Calculated properties

Within LAK on r2SCAN geometries, an O atom (bonded to 4 In; 2.52 Å from the defect) at an O vacancy holding one H (charge -1; as H on metal; the missing O was bonded to 4 In; nearest metals In at 2.0 Å, In at 2.1 Å, In at 2.3 Å, In at 2.4 Å and In at 3.8 Å) in In-Ga-O in the amorphous phase (In:Ga at. ratio 1:1) (remark: such values missed their lab check; a learned potential made the glass; it may ionize in a larger cell; metals trap two of the electrons, and in HSE06 such forms are almost never as stable as charge +1) is found to have a nuclear quadrupole coupling constant C_Q of ¹⁷O of -3.06 MHz.
Within LAK on r2SCAN geometries, an O atom (bonded to 1 Ga and 2 Zn; 2.97 Å from the defect) at interstitial H (charge -1; as H on metal; nearest metals Zn at 1.6 Å, Zn at 1.7 Å, Ga at 3.2 Å, Ga at 3.2 Å and Ga at 3.5 Å) in Ga-Zn-O in the amorphous phase (Ga:Zn at. ratio 1:1) (remark: such values missed their lab check; a learned potential made the glass; usually not the lowest form at this charge; includes a lasting rearrangement of the glass) is found to have a nuclear quadrupole coupling constant C_Q of ¹⁷O of 5.07 MHz.